When a (001) film of Au2Cu (about 11 Å thick, with Pd for the outermost Au) is calculated with DFT-HSE06, the density of states within about 0.2 eV of the Fermi energy is 0.285 states/eV per atom. We ran r2SCAN+D3(BJ) on Ba6FO5 (0 1 0) (C2/m) (11.6-Å-thick slab) and found that its density of states within about 0.2 eV of the Fermi energy is 0.297 states/eV per atom. When AlGa2Pd4Sc (10-10) (R-3m) (3.8-Å-thick slab) is calculated with DFT-HSE06, the density of states within about 0.2 eV of the Fermi energy is 0.359 states/eV per atom. When Ni3PtSi4 (0 1 0) (P21/m) (8.5-Å-thick slab) is calculated with MVS, the density of states within about 0.2 eV of the Fermi energy is 0.303 states/eV per atom.